Simulation summary

| Formula | Symmetry | System | Theory | Remark | Result |
|---|---|---|---|---|---|
| 2H-MoTe<sub>2</sub> | P6<sub>3</sub>/mmc | Al-for-Mo substitution (Al<sub>Mo</sub>) | DD-RSH-CAM | this charge state isn't settled | distance from the Al atom to its nearest neighbour, Te (charge -2) 2.73 Å; displacement of the Al atom from the lattice site (charge -2) 0.09 Å |
| bare NiAl(110) following fluorine adsorption, 1.1 × 10¹⁴ cm⁻² F added | - | reaction F(g) → F(surface), 0.92 nm² surface cell | r²SCAN+rVV10 | this method missed its lab check | mean reaction energy (from zero up to this coverage) -4.66 eV |
| iron interstitial embedded in the layer of an unsupported 2H-MoS<sub>2</sub> monolayer | - | - | r²SCAN+rVV10 | the same atoms are lower as another defect; not checked against measurements | formation energy when neutral (from bcc Fe) 5.18 eV |
| RhGa<sub>3</sub> | Cmcm | relaxed using the r2SCAN functional, a the shortest axis and b the longest | r²SCAN with spin–orbit coupling | - | mean Fermi velocity 6.34 ×10⁵ m/s |
| monoclinic Ga<sub>2</sub>O<sub>3</sub> | - | Mn-for-Ga substitution (Mn<sub>Ga</sub>), charge +1, spin 3/2, on the Ga site with 6 O at a mean 2.00 Å, about Cs symmetry, nucleus: O with 3 Ga at 1.89 to 2.13 Å and 1 Mn at 1.92 Å, 1.92 Å from the atom with the most spin | DD-PBE0 on HSE06 geometries | - | isotropic ¹⁷O hyperfine coupling a 1.27 MHz; axial ¹⁷O hyperfine coupling b (A∥ = a + 2b) 3.05 MHz; net spin on the atom (in its Voronoi cell) -0.029 electrons |
| Ti at the Σ11 (113)[1-10] symmetric tilt grain boundary in fcc Al | - | substituting for Al, 2.52 solute atoms per nm² | DFT (r2SCAN) | - | shortest Ti-Al distance 2.78 Å; expansion normal to the boundary, relative to the clean one 0.01 Å |
| W(110) (clean surface) | - | reaction Ru(tmm)(CO)3 → C7H5O3Ru* + H* (by C-H scission; Ru(tmm)(CO)3 = tricarbonyl(trimethylenemethane)ruthenium) at a full inhibitor layer of butanethiol (bound by BuSH → C4H9* + S* + ½ H2; 2.7 per nm²), less one molecule per cell,, lateral cell area 1.48 nm², under 10 Pa of gas | transition-state theory on rev-vdW-DF2//r²SCAN+rVV10 | not checked against measurements; a lower path may exist; from a constrained structure, not a true saddle; no path to this product was searched; other bonds change too; the inhibitors move aside, over an unknown barrier; the top may be a constrained point on the way into the layer; with estimated vibrations | log10 of the net rate per site in s⁻¹, ignoring competing reactions (150 °C) -18.8; log10 of the net rate per site in s⁻¹, ignoring competing reactions (250 °C) -12.7; log10 of the net rate per site in s⁻¹, ignoring competing reactions (350 °C) -8.5 |
| O-site N dopant in amorphous InGaZnO (In/Ga/Zn = 1/3/2) | - | O site originally coordinated by three Ga atoms at 1.85, 1.87 and 1.89 Å | DFT (r2SCAN) | a learned potential made the glass; not checked against measurements, and a related check on crystals missed; a single hole may be bound too weakly; one site in one model | transition level below conduction band (+1/0) 1.33 eV; transition level below conduction band (0/-1) 1.03 eV; transition level above valence band (+1/0) 0.26 eV; transition level above valence band (0/-1) 0.56 eV |
| InCl3 adsorbed on bare Mo(110) | - | coverage 0.89 per nm², reacted: split into In (on Mo) and 3 × Cl (on Mo), 3 In-Cl bonds opened | r²SCAN+rVV10 | - | nonlocal dispersion term of the adsorption energy -0.72 eV |
| Si(001)-(2×1):H surface with SB steps of the rebonded type, bare only at the reaction site | - | reaction Si2H6(g) → Si2H5* + H* (dissociative adsorption) at the two atoms of the upper terrace's last dimer (bare Si and bare Si), 4.73 nm² surface cell | transition-state theory on HSE06-D3(BJ)//r²SCAN+rVV10 | r2SCAN+rVV10 missed its lab check on barriers; a bare dimer is flat rather than buckled in some state | log10 of the rate constant of crossing the barrier in s⁻¹ (from the adsorbed state, 800 °C) 10.5; log10 of the rate constant of crossing the barrier in s⁻¹ (from the adsorbed state, 1000 °C) 10.6 |
| amorphous multicomponent oxide with In, Ga and Zn cations in a mole ratio of 3:1:2 | - | O atom (bonded to 2 In and 1 Ga; 3.53 Å from the defect) at an O vacancy holding two H (charge +2; as one H on metal and a hydroxyl; the missing O was bonded to 4 In; nearest metals In at 2.0 Å, In at 2.2 Å, In at 2.3 Å, In at 2.5 Å and Ga at 3.5 Å) | DFT (r2SCAN) | such values missed their lab check; a learned potential made the glass; includes a lasting rearrangement of the glass | quadrupole coupling C_Q of ¹⁷O 5.17 MHz; field-gradient asymmetry η 0.51 |
| In3AlAs4 | P-43m | interstitial N, an ordered alloy | hybrid DFT (HSE06) | a lower state may be missing; spin-orbit coupling matters here, and is left out; this method missed its lab check | transition level above valence band (+1/0) 0.30 eV; transition level below conduction band (+1/0) 0.74 eV |
| F-doped amorphous In-Zn-O (one F_O, In:Zn = 5:1) | - | O site originally coordinated by three In atoms at 2.06, 2.13 and 2.24 Å | HSE06 (relaxed in HSE06) | a learned potential made the glass; not checked against measurements; one site in one model | reaction energy of filling the O vacancy (negative if favourable) (from ½F2, charge 0 when empty and +1 when filled, Fermi level at the conduction band minimum) -4.84 eV |
| monoclinic (P21/c) Hf0.5Zr0.5O2 with Dy on 6.25% of the cation sites and compensating vacancies on 1.56% of the O sites | - | stress-free, one quasi-random Hf15Zr15Dy2O63 cell | hybrid DFT (HSE06) | not checked against measurements; 4f levels left out | calculated band gap (counting any defect levels) 5.3 eV |
| (111)-oriented polar orthorhombic Hf<sub>0.5</sub>Zr<sub>0.5</sub>O<sub>2</sub> (space group Pca2_1) between short-circuited (0001)-oriented cobalt electrodes | - | cation-ordered monodomain film of 6 cation layers, hcp Co electrodes strained to the film lattice, sharp interfaces, P relative to cubic fluorite | PBEsol on r²SCAN+rVV10 geometries | the same calculation in HSE06 missed its lab check | electron barrier (interface that the polarization points away from) 1.38 eV; electron barrier (interface that the polarization points toward) 1.37 eV; hole barrier (interface that the polarization points away from) 2.64 eV; hole barrier (interface that the polarization points toward) 2.65 eV |
| O-site F dopant in amorphous InGaZnO (In/Ga/Zn = 5/1/3) | - | parent site O, CN = 4: Zn (2.10 Å), In (2.10, 2.12, 2.33 Å) | DD-PBE0 | a learned potential made the glass; not checked against measurements; one site in one model | reaction energy of filling the O vacancy (negative if favourable) (from ½F2, charge 0 when empty and +1 when filled, Fermi level at the conduction band minimum) -4.02 eV; reaction energy of filling the O vacancy (negative if favourable) (from ½F2, charge +2 when empty and +1 when filled, Fermi level at the conduction band minimum) -4.25 eV |
| 2L SnSe<sub>2</sub> with parallel AbC BcA stacking | - | stacking written from the bottom layer up, anion sites capitalized | optB86b-vdW | not checked against measurements | interlayer shear mode of rigid layers 12.0 cm-1; interlayer breathing mode of rigid layers 25.4 cm-1 |
| Ti on Ru's site in amorphous Ru37Ta37N26 | - | mean over sites | DFT (r2SCAN) | not checked against measurements; a learned potential made the glass; some hops differ from the host atom's; only 1 site gave a value; sites were chosen for an easy hop of the host's atom | binding energy to a neighbouring Ru vacancy (positive if they attract) 0.32 eV; activation energy of the vacancy hop relative to Ru's own (barrier difference less binding) -1.66 eV |
| bare RuAl (110) substrate | - | Mo atom (in Cl2MoO2; bonded to 2 O and 2 Cl, and to 2 Ru of the surface) of reacted MoO2Cl2 (split into Cl2MoO (on Al and Ru) and O (on Al and Ru)), surface concentration Γ = 1.00 nm⁻² | RPBE ΔSCF on r²SCAN+rVV10 geometries | not checked against measurements; other products may be lower; less sure for a transition metal in a compound | core-level Mo 3d5/2 binding-energy shift (relative to Mo bonded to 2 O and 2 Cl in gaseous MoO2Cl2, after adding the adsorbate-free surface's work function) -5.36 eV |
| gaseous CF3CH2CH3 | - | name: 1,1,1-trifluoropropane | binary-encounter-Bethe (BEB) theory on Hartree-Fock orbitals with an ωB97M-V threshold | - | peak total electron-impact ionization cross section 9.21 Å² |
| hexagonal BN | - | B vacancy defect (v<sub>B</sub>), at the measured lattice, charge -2, spin 1/2, about Cs symmetry, nucleus: N with 3 B at 1.44 to 1.49 Å, 2.47 Å from the atom with the most spin, mean of 2 alike | DD-PBE0 on HSE06 geometries | - | isotropic ¹⁴N hyperfine coupling a 8.61 MHz; axial ¹⁴N hyperfine coupling b (A∥ = a + 2b) 1.31 MHz; quadrupole coupling eQVzz/h of ¹⁴N -0.19 MHz; net spin on the atom (in its Voronoi cell) 0.021 electrons |
| the reaction iPr-amd* + HI* → HiPr-amd* + I* on Cu(111) | - | HiPr-amd: N,N'-diisopropylacetamidine, iPr-amd: N,N'-diisopropylacetamidinate | r²SCAN+rVV10//rev-vdW-DF2 | not checked against measurements | reaction energy (each species adsorbed separately) -1.89 eV |
| bulk GaAs (F-43m) in which 3.12% of the arsenic sites are occupied by silicon (impurity density 6.9×10²⁰ cm⁻³) | - | periodic dopants in charge state q = 0, undoped lattice parameters from r2SCAN, w/o SOC | TASK on r²SCAN geometries | not checked against measurements | number of free holes per dopant 1 |
| gaseous Ru(allyl)⁺ | - | triplet, cation of: (allyl)ruthenium | ωB97M-V//ωB97X-D3(BJ) | the singlet is spin-contaminated, so the true gap is probably about twice this | electronic energy of the singlet relative to the triplet 0.37 eV |
| uncoated AlN(10-10) substrate | - | ordered monolayer of the thiol C8H18S (R-SH → RS* + H*, R = octyl, H* on a surface anion) | optB88-vdW on rev-vdW-DF2 geometries | this kind of calculation missed its lab check | packing density with the lowest energy per molecule (out of 2.59, 3.24 and 4.32) 3.24 molecules/nm² |
| an O vacancy holding two H in amorphous Ga-Zn oxide (Ga:Zn = 1:5) | - | - | HISS | a learned potential made the glass; not checked against measurements | standard deviation over sites of the lowest single-hop barrier (charge 0, H moves among the metals) 0.38 eV; standard deviation over sites of the lowest single-hop barrier (charge 0, from two H on metals to one H on metal and a hydroxyl) 0.46 eV; standard deviation over sites of the lowest single-hop barrier (charge 0, from two H on metals to H2) 0.52 eV |
| gas-phase dissociative ionization e⁻ + AuCl(CNMe) → AuCl⁺ + CNMe + 2 e⁻ | - | CNMe: methyl isocyanide | ωB97M-V//ωB97X-D3(BJ) | not checked against measurements | thermochemical threshold energy at 0 K 12.96 eV |
| gaseous MnH(CO)4 | - | name: tetracarbonylhydridomanganese | ωB97M-V//ωB97X-D3(BJ) | a ground state's spin is unsure | change in the cation's energy on relaxing from the neutral's geometry -0.78 eV |
| SiCl<sub>2</sub>/t-MoSi<sub>2</sub>(112) (Si-terminated) | - | - | rev-vdW-DF2 | this method missed its lab check | adsorption energy (negative if bound) -2.14 eV; formation energy (against HCl(g), SiH4(g) and H2(g)) -2.34 eV |
| HexSH adsorbed on bare Cu2O(111) | - | molecular adsorbate, areal density 0.81 nm⁻² | RPBE-D3//r²SCAN+rVV10 | not checked against measurements | adsorption energy (negative if bound) -2.19 eV |
| zinc-blende AlSb | - | Sn-for-Sb substitution (Sn<sub>Sb</sub>), q = -1, n<sub>def</sub> = 1 × 10²⁰ cm⁻³, no scattering by free carriers | r²SCAN + T-matrix and Boltzmann transport | this method missed its lab check on dopants that give free carriers; the defect's scattering is probably a little low; the change in the bonds probably reaches beyond the atoms calculated | lattice thermal conductivity at 300 K (free paths limited by boundaries to 20 nm) 5.68 W/(m K); lattice thermal conductivity at 300 K (free paths limited by boundaries to 100 nm) 15.2 W/(m K); lattice thermal conductivity at 300 K (free paths limited by boundaries to 1000 nm) 35.0 W/(m K) |
| amorphous multicomponent oxide with In, Ga and Zn cations in a mole ratio of 10:1:1 | - | O atom (bonded to 3 In; 3.43 Å from the defect) at an O vacancy (charge 0; the missing O was bonded to 4 In; nearest metals In at 2.0 Å, In at 2.0 Å, In at 2.5 Å, In at 3.0 Å and Zn at 3.4 Å) | HSE06 on r²SCAN geometries | such values missed their lab check; a learned potential made the glass; it may ionize in a larger cell | quadrupole coupling C_Q of ¹⁷O 6.55 MHz |